amorphous SiO2 with 4.1 OH per nm², reaction O-H* + Si(nPr)(OMe)3 → O-Si(nPr)(OMe)2* + MeOH (Si(nPr)(OMe)3 = trimethoxy(propyl)silane), 1.45 nm² cell, gas at 10 Pa / transition-state theory on HSE06-D3(BJ)//r²SCAN+rVV10 (remark: r2SCAN+rVV10 missed its lab check on sticking probabilities; one patch of a glass that a learned potential made; the slab has a lower form) / Arrhenius activation energy for reaction from the adsorbed state (250 °C): 1.41 eV / log10[k(250 °C)/s⁻¹] for the adsorbed precursor state reacting: -1.6 / log k_b (base 10, backward reaction, s⁻¹) at 250 °C: 0.2 / log10 of the reaction probability per impingement at T = 250 °C: -8.3